First-principles data

Compound; Symmetry; Method; Crystal density [g/cm^3]; Atomization energy per atom [eV/atom]
Al5AsO9; Cmc2_1; r2SCAN+rVV10; 3.47; 6.15